HgP2 [I4_122]
functional: PET-OMAD-S (machine-learned potential)
arithmetic mean of the Voigt and Reuss shear moduli: 23.59 GPa
Hill-averaged Young's modulus: 60.79 GPa
elastic stiffness c11: 56.29 GPa
elastic stiffness c12: 35.82 GPa
elastic stiffness c13: 40.12 GPa
elastic stiffness c33: 107.5 GPa

V2TaC2 [C2/c]
functional: MACE-MPA-0 (machine-learned potential)
arithmetic mean of the Voigt and Reuss shear moduli: 116.7 GPa
Hill-averaged Young's modulus: 304.8 GPa
VRH Poisson's ratio: 0.306
polycrystalline longitudinal elastic wave velocity vl: 6.743 km s⁻¹
isotropic aggregate VS: 3.564 km s⁻¹
Debye temperature from elastic constants: 531.9 K

PbN3Cl [P21/m]
functional: DFT-PBEsol
arithmetic mean of the Voigt and Reuss shear moduli: 20.72 GPa
Hill-averaged Young's modulus: 54.11 GPa
VRH Poisson's ratio: 0.306
polycrystalline longitudinal elastic wave velocity vl: 3.616 km s⁻¹
isotropic aggregate VS: 1.912 km s⁻¹

Cd2GeSe4 [I-42m]
functional: MACE-MPA-0 (machine-learned potential)
arithmetic mean of the Voigt and Reuss shear moduli: 11.63 GPa
Hill-averaged Young's modulus: 30.22 GPa
elastic stiffness c11: 34.62 GPa
elastic stiffness c12: 15.74 GPa
elastic stiffness c13: 22.61 GPa
elastic stiffness c33: 37.05 GPa

SrRhNi [Imma]
functional: SevenNet-0 (machine-learned potential)
arithmetic mean of the Voigt and Reuss shear moduli: 27.11 GPa
Hill-averaged Young's modulus: 73.62 GPa
VRH Poisson's ratio: 0.358
polycrystalline longitudinal elastic wave velocity vl: 4.044 km s⁻¹
isotropic aggregate VS: 1.903 km s⁻¹
Debye temperature from elastic constants: 241.4 K

YCuZn [C2/m]
functional: MACE-MPA-0 (machine-learned potential)
arithmetic mean of the Voigt and Reuss shear moduli: 22.71 GPa
Hill-averaged Young's modulus: 61.30 GPa
VRH Poisson's ratio: 0.350
polycrystalline longitudinal elastic wave velocity vl: 3.947 km s⁻¹
isotropic aggregate VS: 1.896 km s⁻¹
Debye temperature from elastic constants: 237.5 K

CaWF6 [P312]
functional: PET-MAD-S 1.6 (machine-learned potential)
arithmetic mean of the Voigt and Reuss shear moduli: 12.77 GPa
Hill-averaged Young's modulus: 33.96 GPa
elastic stiffness c11: 35.50 GPa
elastic stiffness c12: 24.56 GPa
elastic stiffness c13: 33.58 GPa
elastic stiffness c33: 75.69 GPa

Lu3InS [Pm-3m]
functional: PET-MAD-S 1.6 (machine-learned potential)
arithmetic mean of the Voigt and Reuss shear moduli: 43.39 GPa
Hill-averaged Young's modulus: 111.1 GPa
elastic stiffness c11: 188.5 GPa
elastic stiffness c12: 32.12 GPa
elastic stiffness c44: 28.61 GPa
VRH Poisson's ratio: 0.280

RhPdZnGa [F-43m]
functional: MACE-MPA-0 (machine-learned potential)
arithmetic mean of the Voigt and Reuss shear moduli: 41.45 GPa
Hill-averaged Young's modulus: 114.5 GPa
elastic stiffness c11: 183.0 GPa
elastic stiffness c12: 148.0 GPa
elastic stiffness c44: 72.81 GPa
VRH Poisson's ratio: 0.381

MgMn3SeTe3 [C2]
functional: DFT-PBEsol
arithmetic mean of the Voigt and Reuss shear moduli: 10.61 GPa
Hill-averaged Young's modulus: 29.27 GPa
frequency of the highest optical mode at Γ in the computed cell: 270.1 cm-1
largest on-site spin moment: 4.147 Bohr magnetons
VRH Poisson's ratio: 0.379
polycrystalline longitudinal elastic wave velocity vl: 3.374 km s⁻¹

MgNbSb [P4/nmm]
functional: PET-OMAD-S (machine-learned potential)
remark: doubtful: the cell is unstable against strain in DFT
arithmetic mean of the Voigt and Reuss shear moduli: 23.23 GPa
Hill-averaged Young's modulus: 63.57 GPa
elastic stiffness c11: 98.91 GPa
elastic stiffness c12: 93.95 GPa
elastic stiffness c13: 44.85 GPa
elastic stiffness c33: 160.3 GPa

Sb4Se4TeS [P2/m]
functional: PET-OMAD-S+D3(BJ) (machine-learned potential)
arithmetic mean of the Voigt and Reuss shear moduli: 23.57 GPa
Hill-averaged Young's modulus: 61.13 GPa
frequency of the highest optical mode at Γ in the computed cell: 199.5 cm-1
enthalpy of mixing ΔH_mix from the R-3m end members Sb2Se2Te and Sb2Se2S: 17.07 meV per atom
VRH Poisson's ratio: 0.297

Sr4ZrPb3O12 [P-1]
functional: SevenNet-0 (machine-learned potential)
arithmetic mean of the Voigt and Reuss shear moduli: 52.32 GPa
Hill-averaged Young's modulus: 135.7 GPa
frequency of the highest optical mode at Γ in the computed cell: 646.7 cm-1
enthalpy of mixing ΔH_mix from the Pnma end members SrZrO3 and SrPbO3: 4.610 meV per atom
VRH Poisson's ratio: 0.297
polycrystalline longitudinal elastic wave velocity vl: 5.123 km s⁻¹

Cs2BaZn2Se3S [Cm]
functional: PET-OMat-S (machine-learned potential)
arithmetic mean of the Voigt and Reuss shear moduli: 11.05 GPa
Hill-averaged Young's modulus: 27.72 GPa
VRH Poisson's ratio: 0.255
polycrystalline longitudinal elastic wave velocity vl: 2.795 km s⁻¹
isotropic aggregate VS: 1.604 km s⁻¹
Debye temperature from elastic constants: 162.9 K

HfPtAu2 [P4/mmm]
functional: SevenNet-0 (machine-learned potential)
arithmetic mean of the Voigt and Reuss shear moduli: 30.34 GPa
Hill-averaged Young's modulus: 86.41 GPa
elastic stiffness c11: 250.7 GPa
elastic stiffness c12: 202.6 GPa
elastic stiffness c13: 154.3 GPa
elastic stiffness c33: 209.6 GPa

FeCoAl2 [Fm-3m], at a pressure of 10 GPa
functional: PET-OMAD-S (machine-learned potential)
arithmetic mean of the Voigt and Reuss shear moduli: 135.6 GPa
Hill-averaged Young's modulus: 339.5 GPa
elastic stiffness c11: 357.4 GPa
elastic stiffness c12: 163.5 GPa
elastic stiffness c44: 169.7 GPa
VRH Poisson's ratio: 0.252

KPN2 [Fd-3m]
functional: rVV10
arithmetic mean of the Voigt and Reuss shear moduli: 103.1 GPa
Hill-averaged Young's modulus: 256.9 GPa
elastic stiffness c11: 246.2 GPa
elastic stiffness c12: 129.1 GPa
elastic stiffness c44: 150.6 GPa

Cd2Zn2Se3Te [C2]
functional: Stillinger-Weber (force field)
arithmetic mean of the Voigt and Reuss shear moduli: 30.12 GPa
Hill-averaged Young's modulus: 77.48 GPa
VRH Poisson's ratio: 0.286
polycrystalline longitudinal elastic wave velocity vl: 4.229 km s⁻¹
isotropic aggregate VS: 2.315 km s⁻¹
Debye temperature from elastic constants: 257.5 K

CdSiP2 [I-42d]
functional: DFT-PBEsol
arithmetic mean of the Voigt and Reuss shear moduli: 40.40 GPa
Hill-averaged Young's modulus: 104.3 GPa
elastic stiffness c11: 124.0 GPa
elastic stiffness c12: 61.28 GPa
elastic stiffness c13: 66.99 GPa
elastic stiffness c33: 108.7 GPa

Ca2Pd3Sn2 [R3m]
functional: PET-OMAD-S (machine-learned potential)
arithmetic mean of the Voigt and Reuss shear moduli: 29.61 GPa
Hill-averaged Young's modulus: 78.57 GPa
elastic stiffness c11: 120.6 GPa
elastic stiffness c12: 68.82 GPa
elastic stiffness c13: 52.12 GPa
elastic stiffness c33: 100.8 GPa

TaVCo6 [Cmmm]
functional: SevenNet-0 (machine-learned potential)
arithmetic mean of the Voigt and Reuss shear moduli: 61.50 GPa
Hill-averaged Young's modulus: 168.8 GPa
VRH Poisson's ratio: 0.372
polycrystalline longitudinal elastic wave velocity vl: 5.355 km s⁻¹
isotropic aggregate VS: 2.414 km s⁻¹
Debye temperature from elastic constants: 358.9 K

Sr6SnPbNF [F-43m]
functional: DFT-PBEsol
arithmetic mean of the Voigt and Reuss shear moduli: 31.90 GPa
Hill-averaged Young's modulus: 75.42 GPa
elastic stiffness c11: 79.09 GPa
elastic stiffness c12: 19.78 GPa
elastic stiffness c44: 33.49 GPa
VRH Poisson's ratio: 0.182

Mg4Al [Immm]
functional: EAM (force field)
arithmetic mean of the Voigt and Reuss shear moduli: 14.23 GPa
Hill-averaged Young's modulus: 38.23 GPa
VRH Poisson's ratio: 0.343
polycrystalline longitudinal elastic wave velocity vl: 5.575 km s⁻¹
isotropic aggregate VS: 2.726 km s⁻¹
Debye temperature from elastic constants: 327.6 K

MgGa2 [R-3m]
functional: SevenNet-0 (machine-learned potential)
arithmetic mean of the Voigt and Reuss shear moduli: 11.32 GPa
Hill-averaged Young's modulus: 31.36 GPa
elastic stiffness c11: 52.39 GPa
elastic stiffness c12: 38.36 GPa
elastic stiffness c13: 42.38 GPa
elastic stiffness c33: 60.87 GPa